compound & space group & theory & remark & energy of formation [eV per atom] \\
\hline
half-Heusler RhSbU & - & BEEF-vdW & - & -0.56 \\
Co$_2$FeNi$_4$Pd$_4$Pt & P1, #1 & HSE06 & - & -0.32 \\
Rb$_2$PtF$_5$ (rubidium platinum fluoride) & P4/mmm, #123 & GGA-PBEsol & - & -2.08 \\
BaPd$_3$Ge (barium palladium germanide) & Imma, #74 & GGA-PBEsol & - & -0.61 \\
intermetallic TaTi$_5$Fe$_2$ & P-4m2, #115 & HSE06 & - & 0.40 \\
intermetallic Zr$_5$Zn$_2$Al & I4/mmm, #139 & r²SCAN & - & -0.30 \\
intermetallic Mg$_2$CuAl & P6$_3$/mmc, #194 & AM05 & - & -0.05 \\
Ir3NiSi2 & Ibam & r²SCAN-L & doubtful: it includes the strain energy of another functional's geometry & -0.46 \\
Cs$_4$CrS$_4$ (cesium chromium sulfide) & I-42m, #121 & MACE-MPA-0+D3(BJ) (machine-learned potential) & - & -1.10 \\
MnCr4Al & F-43m & r²SCAN & - & 0.28 \\
intermetallic ErHf$_2$Ga$_4$ & I4/mmm, #139 & MACE-MPA-0 (machine-learned potential) & - & -0.53 \\
ordered Sr$_{0.5}$Ca$_{0.5}$HfO$_3$ & I-42m, #121 & r²SCAN & - & -3.72 \\
intermetallic FeCo$_3$Pd$_3$ & Cm, #8 & PET-OMat-S (machine-learned potential) & - & 0.03 \\
intermetallic Co$_4$PtAl$_3$ & P4mm, #99 & AM05 & doubtful: it includes the strain energy of another functional's geometry & -0.30 \\
Sc3CuZn2CdSi2 & Amm2 & PET-MAD-S 1.6 (machine-learned potential) & - & -0.58 \\
SnAlF$_5$ (tin aluminum fluoride) & Immm, #71 & r²SCAN & - & -3.17 \\
CaCdV$_2$O$_7$ (calcium cadmium vanadium oxide) & C2, #5 & r²SCAN & - & -2.59 \\
intermetallic Ti$_5$Ga$_3$ & Cmmm, #65 & LDA & doubtful: it includes the strain energy of another functional's geometry & -0.43 \\
intermetallic HfMn$_2$Al$_5$ & I4/mmm, #139 & SevenNet-0 (machine-learned potential) & - & -0.33 \\
Ca3Au2Zn2Sb4 & P-3m1 & SG4 & - & -0.60 \\
NdYIn2Al4 & P4/mmm & r²SCAN & - & -0.42 \\
intermetallic Co$_2$AgAl & P4/mmm, #123 & LDA & doubtful: it includes the strain energy of another functional's geometry & 0.05 \\
ordered Hg$_{0.4}$Zn$_{0.6}$S$_{0.2}$Se$_{0.8}$ & R3m, #160 & GGA-PBEsol & - & -0.46 \\
intermetallic Cr$_2$NiZn & P4/mmm, #123 & PET-OMat-S (machine-learned potential) & - & 0.11 \\